First-principles data

## gas-phase ion-pair formation e⁻ + Hf(CH2Ph)Cl3 → HfCl3⁻ + CH2Ph⁺ + e⁻
PBE0-D3(BJ)//ωB97X-D3(BJ) results
remark: not checked against measurements
thermodynamic threshold energy at 0 K: 9.00 eV

## cyclo[CH$_2$CH$_2$CH$_2$CH$_2$CH]* on Si-terminated HfSi(210) (b < c < a setting)
optB88-vdW//rev-vdW-DF2 results
remark: the same calculation in rev-vdW-DF2 missed its lab check
ΔE$_f$ [CH$_4$(g)/H$_2$(g) reference]: 3.61 eV

## single Mo adatom on one layer of pseudomorphic Ta on W(110)
GGA-PBEsol results
remark: not checked against measurements; the added element's arrangement is assumed
E$_d$ (hopping, easiest direction): 0.517 eV

## pristine (0001) facet of α-phase Al$_2$O$_3$, Cl atom (in Cl4Mo; bonded to Mo; one of 2 alike) of the adsorbed product of the step MoCl5 → MoCl4* + Cl*, surface coverage 0.73 nm⁻²
HSE06 ΔSCF on r2SCAN+rVV10 geometries results
remark: not checked against measurements; the product may have lower forms
Cl 2p3/2 binding energy shift relative to Cl bonded to H in gas-phase HCl: -4.12 eV

## a-InZnO (In:Zn = 5:1), In atom (bonded to 5 O; 3.62 Å from the defect) at an O vacancy (charge +2; the missing O was bonded to 1 In and 2 Zn; nearest metals In at 2.4 Å, Zn at 2.4 Å, Zn at 2.7 Å, In at 3.6 Å and In at 3.7 Å)
r²SCAN results
remark: not checked against measurements; a learned potential made the glass; without the cell's charged background, about 0.2 eV higher per unit of positive charge; with the core hole its sign may differ
initial-state contribution to the In 1s binding energy shift from the average over In atoms in the defect-free film: 0.16 eV
initial-state chemical shift of the In 1s XPS binding energy from the same atom's defect-free value: 0.12 eV

## amorphous In-Ga oxide (In:Ga = 1:5), O atom (neighbours Ga at 1.87 Å (which has 4 O), Ga at 1.87 Å (4 O), Ga at 1.92 Å (3 O); 3.24 Å from the defect) at an O vacancy (charge +1; the missing O was bonded to 3 Ga; nearest metals Ga at 1.7 Å, Ga at 2.7 Å, Ga at 2.7 Å, Ga at 3.2 Å and Ga at 3.3 Å)
LAK on r2SCAN geometries results
remark: a learned potential made the glass; this form is never the stable one in HSE06
integrated s spin density within the atom's PAW sphere: 0.007 electrons
p contribution to the atom's net spin in its projector augmented-wave (PAW) sphere: 0.043 electrons

## amorphous mixed oxide of indium, gallium and zinc in the atomic proportions 4:2:3, O atom (bonded to 2 In and 1 Zn at 2.03 to 2.21 Å), melt-quench model no. 6, without defects
HSE06 on r2SCAN geometries results
remark: such values missed their lab check; a learned potential made the glass
¹⁷O C_Q: -3.79 MHz

## amorphous InGaZnO$_4$ with a low mass density of 5.24 g cm⁻³, O atom (bonded to 1 Ga and 2 Zn; 2.86 Å from the defect) at interstitial H (charge +1; as a hydroxyl; nearest metals Ga at 2.3 Å, Zn at 2.6 Å, Zn at 2.8 Å, Ga at 3.3 Å and In at 3.5 Å)
r²SCAN results
remark: such values missed their lab check; a learned potential made the glass
¹⁷O C_Q: 5.56 MHz
EFG tensor asymmetry: 0.30

## isolated neutral H–Nb atom pair, most stable electronic state found within the spin-unrestricted approach
scalar-relativistic r2SCAN results
N$_α$ − N$_β$ at R = 0.25 Å: 6
N$_α$ − N$_β$ at R = 0.3 Å: 6
N$_α$ − N$_β$ at R = 0.35 Å: 6
N$_α$ − N$_β$ at R = 0.4 Å: 4
N$_α$ − N$_β$ at R = 0.45 Å: 4
N$_α$ − N$_β$ at R = 0.5 Å: 4

## dipolar dissociation (DD) channel e⁻ + FeF$_3$ → F⁻ + [FeF$_2$]⁺ + e⁻ (gas phase)
B2GP-PLYP-D3(BJ)//ωB97X-D3(BJ) results
remark: not checked against measurements
thermodynamic threshold energy at 0 K: 10.98 eV

## 4H-silicon carbide, complex of nitrogen at the carbon position and a carbon vacancy, 4H polytype, charge -1, Cs symmetry, atom: the defect's N, with 3 Si as neighbours
r²SCAN results
maximum eigenvalue of the atom's 3×3 on-site Hessian block (all other atoms frozen): 26.6 eV/Å²
on-site force constant along the intermediate principal axis (all other atoms fixed): 26.0 eV/Å²
smallest eigenvalue of the on-site force-constant matrix with all other atoms held fixed: 10.6 eV/Å²

## RuCp2 adsorbed on bare GaAs(110), adsorbed without dissociation, 0.74/nm²
rev-vdW-DF2//r2SCAN+rVV10 results
remark: the same calculation in r2SCAN+rVV10 missed its lab check
adsorption energy E$_{ads}$ (negative = exothermic): -0.54 eV

## L12 ZrRh$_3$, r2SCAN lattice parameters and atomic positions
HSE results
G/A (ballistic) across (001): 0.879 ×10¹⁵ S/m²
G/A (ballistic) across (110): 0.927 ×10¹⁵ S/m²
G/A (ballistic) across (111): 0.967 ×10¹⁵ S/m²

## H-covered Si(001)-2×1 with rebonded SB steps, reaction SiH2(g) + H* → SiH3* (insertion in a surface bond) at a surface Si atom that is rebonded to a step, 4.73 nm² cell
rev-vdW-DF2//r2SCAN+rVV10 results
remark: not checked against measurements; a structure isn't fully relaxed
reaction energy from separated reactants to product: -2.75 eV

## Ti in place of one Si atom 2.5 Å below the Ni/Si-terminated NiSi(111) surface, axes b < a < c
RPBE on rescaled rev-vdW-DF2 geometries results
remark: the same calculation in rev-vdW-DF2 missed its lab check on pure metals
formation energy of substitutional Ti on the Si site (referenced to the elemental solids): 0.23 eV
energy of segregation from the corresponding site 4.9 Å deep to this site (negative if favorable): -0.27 eV

## fluorinated β-Ga2O3(010), with 2.9 terminal F and 8.7 bridging F per nm², etch step *GaF3 + HCl(g) → *GaF3-Cl + H (on 1 O) (HCl splitting its H-Cl bond), 1.37 nm² surface cell
rev-vdW-DF2//r2SCAN+rVV10 results
remark: not checked against measurements; the surface is metastable, as it has a lower form
reactant adsorption energy (negative if bound): -0.62 eV
energy of the same dissociation (from the separated reactants to its lowest product found, which may be bonded otherwise than in the equation): -0.90 eV